First-principles data

Σ7 (0001) twist grain boundary in hcp Ti / LDA + Landauer transport (remark: the same calculation in r2SCAN missed its lab check; its magnetic state is unsure) / area-specific resistance: 1.93 fΩ m² / ⟨R⟩, average electron reflection probability: 58.2 % / Landauer G/A: 0.3010 ×10¹⁵ S/m²
N-terminated rock-salt TaN(111) / CsCl-type NiAl(110) junction, written bottom/top, 11:8 surface unit cells matched, mismatch strain up to 1.8%, each crystal twisted by 8° from the previous one (close-packed rows) / r²SCAN + Landauer transport (remark: this method missed its lab check on sharp joins of pure metals; an idealized interface; a form of nearly equal energy has another resistance; a layer is distorted or partly rebuilt) / area-specific resistance: 6.66 fΩ m² / Landauer G/A: 0.1342 ×10¹⁵ S/m²
(40-43) twin–matrix interface in TaN (structure type WC) / LAK + Landauer transport (remark: the same calculation in r2SCAN missed its lab check on pure metals' clean boundaries; a lower structure may exist; sensitive to the cell, as the crystal has few channels) / area-specific resistance: 128 fΩ m² / ⟨R⟩, average electron reflection probability: 77.0 % / Landauer G/A: 0.006028 ×10¹⁵ S/m²
Σ7 (321)[-111] symmetric tilt grain boundary in rock-salt HfN / PBEsol + SOC + Landauer transport (remark: the same calculation in r2SCAN missed its lab check on pure metals' clean boundaries) / area-specific resistance: 1.51 fΩ m² / ⟨R⟩, average electron reflection probability: 63.2 % / Landauer G/A: 0.4175 ×10¹⁵ S/m²
(111)-oriented CoSi₂–Cl–CoSi₂ sandwich with Si-terminated CaF2-structure leads and 8.2 interlayer atoms per nm², layers listed bottom to top, parallel close-packed rows, the two electrodes aligned / LAK + Landauer transport (remark: the same calculation in r2SCAN missed its lab check on sharp joins of pure metals; an idealized interface; a lead's crystal is distorted beside the interface; a lower structure may exist) / area-specific resistance: 116 fΩ m² / Landauer G/A: 0.008553 ×10¹⁵ S/m²